DFT results

Within rev-vdW-DF2, CHNCHO* on Cu(111) (remark: this method missed its lab check) is found to have a formation energy (against CH4(g), NH3(g), H2O(g) and H2(g)) of 4.34 eV.
a single antimony solute atom on a substitutional site 3.1 Å below the (100) surface of tungsten was studied in RPBE on rescaled rev-vdW-DF2 geometries (remark: the same calculation in rev-vdW-DF2 missed its lab check on pure metals), where its substitution energy (Sb taken from gaseous SbH3 minus 3/2 H2, W returned to solid W) equals 1.10 eV and its segregation energy (from the like site 4.6 Å deep, negative if this site is favored) equals -0.49 eV.